We ran DFT-r2SCAN on Mg on Si's site next to interstitial H in alpha-quartz SiO2 (space group P3221) (net spin 1 μB at charge -2 and 0 μB at charge -3) (remark: one charge is never the lowest (negative U); the pair isn't bound at some charges; an unsure charge correction; one vibration describes it poorly; such values missed their lab check) and found that its Huang Rhys factor (charge -2, from the geometry of charge -3) is 73, its effective phonon energy (charge -2, along the -2/-3 configuration coordinate) is 33 meV, its Huang Rhys factor (charge -3, from the geometry of charge -2) is 45, its effective phonon energy (charge -3, along the -2/-3 configuration coordinate) is 62 meV and its emission width at 0 K (hole capture at charge -3) is 0.54 eV.